Simulation summary

Crystal & Symmetry & Functional & m$_n$* parallel to the (001) plane [mₑ] & Electron effective mass m$_e$* along the c direction [mₑ] \\
\hline
AcTl$_2$CsBr$_6$ & R3 & r2SCAN+rVV10 & 1.5 & 1.3 \\